Simulation summary

[r2SCAN-D4//ωB97X-D3(BJ)] abstraction reaction IrH(CO)4 + Cl → Ir(CO)4 + HCl in the gas phase (remark: the same calculation in ωB97M-V missed its lab check on transition metals' reaction enthalpies; strong spin-orbit coupling is left out): reaction enthalpy at 298 K = -135.1 kJ/mol
[PW6B95-D3(BJ)//ωB97X-D3(BJ)] the gas-phase ligand exchange Pt(CH3)2(cod) + Al(CH3)2Cl → Pt(CH3)(cod)Cl + Al(CH3)3, cod: 1,5-cyclooctadiene (remark: not checked against measurements): reaction enthalpy at 298 K = 49.3 kJ/mol
[ωB97M-V//ωB97X-D3(BJ)] gas-phase reaction CoCp2 + SiF(OSiH3)3 → CoCpF + Si(OSiH3)3(cyclo[CHCHCHCHCH]), second reactant: a molecular model of a fluoride; surface modeled: silica (remark: not checked against measurements): reaction enthalpy at 298 K = 170.8 kJ/mol, Gibbs energy of reaction at 100 °C and 1 bar = 157.2 kJ/mol, Gibbs energy of reaction at 200 °C and 1 bar = 153.6 kJ/mol, Gibbs energy of reaction at 300 °C and 1 bar = 150.1 kJ/mol, Gibbs energy of reaction at 400 °C and 1 bar = 146.6 kJ/mol
[r2SCAN-D4//ωB97X-D3(BJ)] GeH4 + CF3 → GeH3 + CHF3 (abstraction, gas phase): reaction enthalpy at 298 K = -73.9 kJ/mol